compound  symmetry  method  result
AgCrF4  P21/c, no. 14  r2SCAN+U  average frequency weighted by the Ag partial VDOS 73 cm^-1; average frequency weighted by the Cr partial VDOS 336 cm^-1; average frequency weighted by the F partial VDOS 305 cm^-1
SrMg14NiO16  P4/mmm, no. 123  r2SCAN+U  average frequency weighted by the Sr partial VDOS 216 cm^-1; average frequency weighted by the Mg partial VDOS 324 cm^-1; average frequency weighted by the Ni partial VDOS 221 cm^-1; average frequency weighted by the O partial VDOS 418 cm^-1
Gd2GeCl2  P-3m1, no. 164  r2SCAN+rVV10  average frequency weighted by the Gd partial VDOS 103 cm^-1; average frequency weighted by the Ge partial VDOS 165 cm^-1; average frequency weighted by the Cl partial VDOS 157 cm^-1
Ca5Si3  I4/mcm, no. 140  r²SCAN  average frequency weighted by the Ca partial VDOS 157 cm^-1; average frequency weighted by the Si partial VDOS 212 cm^-1